Computed values

Y3O3TeCl in P4/nmm
functional: r2SCAN+rVV10
heat of formation: -3.38 eV/atom

B2 VFe
functional: r2SCAN
heat of formation: -0.06 eV/atom